Calculated properties

When the (100) surface of Li2TlAsS4 [I-42m] (6.6 Å film) is calculated with HSE12+SOC, the computed min. direct gap is 3.366 eV.
When Sn₃Ge₂Si [No. 119] is calculated with r²SCAN+D3(BJ), the computed min. direct gap is 0.146 eV.
When a (100) film of Na3H2I (about 9 Å thick (on the ordered crystal's own axes), with Rb for the outermost Na) is calculated with HSE06, the computed min. direct gap is 3.600 eV.
When the (10-10) surface of MgCdZnSe3 [P63mc] (7.2 Å film) is calculated with HSE06, the computed min. direct gap is 2.652 eV.
We ran HSE12 on chalcopyrite ZnSnN₂ and found that its computed min. direct gap is 1.600 eV.
When the (010) surface of KAuCdS2 [P2/c] (10.7 Å film) is calculated with HISS, the computed min. direct gap is 3.668 eV.
When the SrGeF₆(001) surface [No. 225] (12.6 Å film) is calculated with r²SCAN+rVV10, the computed min. direct gap is 6.836 eV.
When the BaAl₂S₄(100) surface [No. 97] (15.3 Å film) is calculated with r²SCAN+D4, the computed min. direct gap is 3.910 eV. As measured, bulk BaAl2S4 (cubic, Pa-3) has a band gap of 4.1 eV.